Computed values

According to r²SCAN+rVV10, the reaction [C6H7N]* + MoCl5 → [C6H7N]·MoCl5 at a full inhibitor layer of aniline (bound by aniline → aniline*; 0.9 per nm²) on amorphous Al2O3 with 7.2 F per nm² (1.11 nm² cell) (remark: one patch of a glass that a learned potential made; the slab has a lower form) has a reacting Mo-N distance at the transition state of 2.76 Å and a reacting N-Al distance at the transition state of 2.65 Å. At the r²SCAN+rVV10 level, the reaction Mo(NMe2)4 → Mo(NMe2)3* + NMe2* (Mo(NMe2)4 = tetrakis(dimethylamido)molybdenum) at a full inhibitor layer of aniline (bound by aniline → C6H6N* + ½ H2; 2.7 per nm²), less one molecule per cell, on bare W(110) (1.48 nm² cell) shows a reacting Mo-N distance at the transition state of 3.72 Å, a reacting Mo-W distance at the transition state of 3.89 Å and a reacting N-W distance at the transition state of 2.10 Å. According to r²SCAN+rVV10, the reaction [C6H6N]* + MoO2Cl2 → Cl* + [C6H6N]MoO2Cl at a full inhibitor layer of aniline (bound by aniline → C6H6N* + ½ H2; 3.0 per nm²) on bare Rh(111) (0.99 nm² cell) (remark: an unconfirmed saddle; r2SCAN+rVV10's magnetism here may be an artefact) has a reacting Mo-N distance at the transition state of 3.07 Å, a reacting Mo-Cl distance at the transition state of 4.07 Å, a reacting Cl-Rh distance at the transition state of 2.59 Å and a reacting N-Rh distance at the transition state of 2.04 Å.